DFT results

Ir5P2Y2 (#123) by DFT-r2SCAN -> net spin moment 0.00 μB per atom
AgMn2O8P2 (#2) by r2SCAN+U -> net spin moment 0.69 μB per atom
Fe2IrSi (F-43m) by DFT-r2SCAN -> net spin moment 1.29 μB per atom
EuGeLi2Se4 (#121) by DFT-r2SCAN -> net spin moment 0.00 μB per atom
N5Sc4Ti (#87) by DFT-PBEsol -> net spin moment 0.00 μB per atom
CaCu6Ge2 (R-3m) by DFT-r2SCAN -> net spin moment 0.00 μB per atom
GePtSc2 (#225) by DFT-r2SCAN -> net spin moment 0.00 μB per atom
KPt2 (#227) by DFT-r2SCAN -> net spin moment 0.00 μB per atom
Cu2GeS3TeZn (#1) by DFT-HSE06 -> net spin moment 0.00 μB per atom
CNiZr3 (#63) by DFT-r2SCAN -> net spin moment 0.00 μB per atom
AlInMnS4 (#82) by r2SCAN+rVV10 -> net spin moment 0.00 μB per atom
GeLa4SbTe2 (#10) by DFT-r2SCAN -> net spin moment 0.00 μB per atom
BiInLi4O6 (#5) by DFT-r2SCAN -> net spin moment 0.00 μB per atom
Li2O13Ti6 (#12) by r2SCANh -> net spin moment 0.00 μB per atom
Tb4GaS3 (Pm-3m) by DFT-r2SCAN (remark: 4f moments left out) -> net spin moment 0.00 μB per atom
CsNb4O6 (#123) by DFT-r2SCAN -> net spin moment 0.00 μB per atom
LuHgIn (P-62m) by DFT-r2SCAN -> net spin moment 0.00 μB per atom
In2SbTe (#123) by r2SCAN+rVV10 -> net spin moment 0.00 μB per atom
BrNO (#14) by optB86b-vdW -> net spin moment 0.00 μB per atom
F6MoY (#148) by r2SCAN+U -> net spin moment 0.00 μB per atom
TlSr4O5 (I4/m) by r2SCAN+rVV10 -> net spin moment 0.00 μB per atom
La4Pt3Te (#63) by r2SCAN+rVV10 -> net spin moment 0.00 μB per atom
ZrNbO4F (P2221) by DFT-HSE06 -> net spin moment 0.00 μB per atom
GeKNO (#29) by DFT-r2SCAN -> net spin moment 0.00 μB per atom
In2Mg2S5 (#164) by DFT-r2SCAN -> net spin moment 0.00 μB per atom
GeHHf (#63) by DFT-r2SCAN -> net spin moment 0.00 μB per atom
ordered W0.5Mo0.5C (#25) by DFT-r2SCAN -> net spin moment 0.00 μB per atom
Se5Te (#5) by DFT-r2SCAN -> net spin moment 0.00 μB per atom
Bi2CsPt2 (#12) by r2SCAN+rVV10 -> net spin moment 0.00 μB per atom
Cu2GaSr (#166) by DFT-r2SCAN -> net spin moment 0.00 μB per atom
orthorhombic AlDyO3 by DFT-r2SCAN (remark: 4f moments left out) -> net spin moment 0.00 μB per atom
Hf2O7Sr3 (#68) by DFT-r2SCAN -> net spin moment 0.00 μB per atom